- Sc₂CrH₆ (scandium chromium hydride) [Fm3̄m], neutral Li in an interstitial position (Liᵢ), 36-atom cell: r²SCAN computed widest gap near the Fermi level 0.735 eV, computed gap between filled and empty levels 0.000 eV
- trirutile Ta₂VO₆, Sb incorporated on the vanadium sublattice (Sb_V), 1 in 4: BEEF-vdW (remark: not the ground state; doubtful: the moment doesn't fit the electron count, so bands are partly filled on this k-mesh) computed widest gap near the Fermi level 0.243 eV, computed gap between filled and empty levels 0.000 eV